Simulation summary

Calculations on a neutral Si vacancy (site 3 of 12) in SnGe3Si12 in Cm (48-atom cell) with r2SCAN meta-GGA yield an average nearest-neighbor outward relaxation at the defect site of -0.566 Å and a maximum host-atom displacement of 2.197 Å.